First-principles data

We ran transition-state theory on HSE06-D3(BJ)//r2SCAN+rVV10 on the reaction O-H* + Ru(chd)(CO)3 → O-Ru(CO)3(chd·H)* (Ru(chd)(CO)3 = tricarbonyl(1,3-cyclohexadiene)ruthenium) at a full inhibitor layer of (dimethylamino)trimethylsilane (bound by SiMe3(NMe2) + H* → SiC3H9* + C2H7N; 2.8 per nm²), less one molecule per cell, on amorphous SiO2 surface bearing 4.1 OH groups per nm² (1.45 nm² surface unit cell, gas-phase pressure of 10 Pa) (remark: not checked against measurements; one patch of a glass that a learned potential made; the slab has a lower form; with estimated vibrations) and found that its log10 of the rate constant of the reaction from the adsorbed state in s⁻¹ (250 °C) is -6.7.